First-principles data

hexagonal ScCd2 (space group P6/mmm), in the ScZn2 lattice | HSE12s | calculated band gap 0.00 eV
trigonal Co2CdGe2 (space group P-3m1) | HSE06 hybrid DFT | calculated band gap 0.00 eV
Mg2AlIn3O8 (space group R-3m) | HISS | calculated band gap 4.77 eV
tetragonal NbIrCo2 (space group P4/mmm) | DFT (PBEsol) | calculated band gap 0.00 eV